r²SCAN predicts that zirconium interstitial at the 90° Shockley partial in Si (elemental silicon) (space group No. 227) (Burgers vector 1/6⟨112⟩, line along ⟨110⟩, glide plane (111), core structure: glide set, with the double-period reconstruction, one defect per 15.4 Å of line) has a nearest-neighbor distance of Zr at the dislocation core, charge state +1 of 2.57 Å, a Löwdin charge on Zr at the dislocation core in charge state +1 of 0.31 e, a Hirshfeld magnetic moment of Zr at the dislocation core in charge state +1 of 0.35 μB, a lowest-energy site to core center distance (q = +1) of 1.8 Å and a percentage excess in Voronoi volume, in the pristine core, at its preferred site in charge state +1 of 3.1 %.